Calculated properties

Formula  Symmetry  System  Theory  Result
trigonal Ac1 Li2 Na1 P2  P-3m1  under biaxial strain of -4.5% in the (0001) plane  DFT-r2SCAN  lowest zone-center optical phonon frequency (negative if imaginary) 108.0 cm^-1; average ε_∞ 8.891; direction-averaged n(0) 2.982
Zn4AlGa3O10  Fmm2  -  MACE-MPA-0 (machine-learned potential)  lowest zone-center optical phonon frequency (negative if imaginary) -245.0 cm^-1